Computed values

Compound & Symmetry & Functional & Remark & Total energy with respect to the I4mm-ordered phase [meV atom⁻¹] \\
\hline
orthorhombic SSeSi4Te2Zr4 & No. 40 & r2SCAN meta-GGA & doubtful: it includes the strain energy of another functional's geometry & 4.976 \\